DFT results

Compound	Theory	Remark	Thermochemical onset at 0 K [eV]
dissociative attachment process e + AsCl2Br → Br + AsCl2⁻ in the gas phase	r2SCAN-D4//ωB97X-D3(BJ)	not checked against measurements; a ground state's spin is unsure	1.03